DFT results

Compound  Case  Theory  Remark  Contribution of the assigned motion to the band [%]
(101) surface of α-cristobalite SiO2 with 4.9 Q³ silanols/nm²  band of the skeletal bend at C bonded to three C and Ru (the 3rd highest in wavenumber of 4 such; 2 modes per cell) at the reacting site after the step O-H* + Ru(EtCp)(dmpd) → O-Ru(dmpd)* + EtCpH (dmpd = 2,4-dimethylpentadienyl), 1.6 nm² cell  r2SCAN+rVV10  the product may have lower forms  45